DFT results

Q: What does r2SCAN give for orthorhombic Ca2Au2Sn (space group #71)?
A: The formation energy per atom is -0.80 eV atom⁻¹.

Q: What does r2SCAN give for TaPd8 (space group I4/mmm)?
A: The tantalum 5d density of states at the Fermi energy per eV per tantalum atom is 0.32 and the palladium 4d density of states at the Fermi energy per eV per palladium atom is 0.56.

Task: estimate the HSE06 result for Ba2AuTe3 (space group Cmcm).
Answer: theoretical band gap E_g 0.00 eV

Q: What does HSE06 give for monoclinic Y(SeO3)F (space group #14)?
A: The theoretical minimum direct band gap is 6.01 eV and the theoretical band gap with SOC is 5.81 eV.